Calculated properties

| crystal | symmetry | system | theory | remark | ΔEf [eV] |
|---|---|---|---|---|---|
| Ba₄CaAl₅Sn | P-6m2, No. 187 | neutral Ba self-interstitial (Baᵢ), 33-atom cell, from the pure elements | r2SCAN+SOC | doubtful: it includes the strain energy of another functional's geometry | 2.29 |
| SrLaRu₂Si₂ | P4mm, No. 99 | neutral antisite Ru on the La sublattice (Ru_La), 24-atom cell, from the pure elements | BEEF-vdW | - | 3.49 |
| ordered Ge₀.₂Si₀.₈O₂ | F222, No. 22 | neutral O vacancy defect (v_O) (site 3 of 3), 30-atom cell, from the pure elements | r²SCAN | doubtful: two programs disagree under PBEsol | 5.93 |
| VNi₁₄Ge | P4/mmm, No. 123 | neutral Ni vacancy defect (Va_Ni) (site 3 of 5), 32-atom cell, from the pure elements | GGA-PBEsol | - | 1.96 |
| SrScPt₂In | I-4m2, No. 119 | neutral interstitial C atom (Cᵢ), 25-atom cell, from the pure elements | HSE06 | doubtful: it includes the strain energy of another functional's geometry | 1.75 |
| ordered Sn₀.₁₂₅Si₀.₃₇₅Ge₀.₅ | Pm, No. 6 | neutral Sn vacancy defect (v_Sn) (site 2 of 2), 32-atom cell, from the pure elements | SCAN+rVV10 | doubtful: it includes the strain energy of another functional's geometry | 2.15 |
| Mg₂NbRh₄In | P4/mmm, No. 123 | neutral Nb vacancy defect (v_Nb), 32-atom cell, from the pure elements | HSE06 | doubtful: it includes the strain energy of another functional's geometry | 3.41 |
| Ag₇Al | C2/m, No. 12 | neutral Ag vacancy defect (v_Ag) (next to 10 Ag and 2 Al), 32-atom cell, Ag-rich | r2SCAN+D3(BJ) | - | 0.95 |
| MgAu₆In | P-6m2, No. 187 | neutral interstitial O atom (Oᵢ), 24-atom cell, from the pure elements | MACE-MPA-0 (machine-learned potential) | - | -0.43 |
| Sc2InGaN4 | R3m | neutral In-on-Ga antisite, 32-atom cell, from the pure elements | HSE06 | doubtful: it includes the strain energy of another functional's geometry | 0.78 |
| La₃AgAl₃Ge₂ | P31m, No. 157 | neutral Ge self-interstitial (Geᵢ), 27-atom cell, from the pure elements | r²SCAN | - | 0.66 |
| SnSi₁₁ | P31m, No. 157 | neutral interstitial Cu atom (Cuᵢ), 36-atom cell, Sn-rich | HSE06 | doubtful: it includes the strain energy of another functional's geometry | 1.62 |
| SnGe₅Si₈ | Cm, No. 8 | neutral Si vacancy defect (v_Si) (site 7 of 8), 28-atom cell, from the pure elements | r²SCAN | - | 2.95 |
| AuAgF₆ | P312, No. 149 | neutral interstitial Cu atom (Cuᵢ), 24-atom cell, from the pure elements | r²SCAN | - | -2.36 |
| indium(III) arsenate | Cmcm, No. 63 | neutral As vacancy defect (v_As), 36-atom cell, from the pure elements | r2SCAN+D3(BJ) | doubtful: it includes the strain energy of another functional's geometry | 8.89 |
| cuprous mercuric iodide | P-42m, No. 111 | neutral antisite Hg on the I sublattice (Hg_I), 28-atom cell, from the pure elements | r2SCAN+D3(BJ)-ATM | - | 1.86 |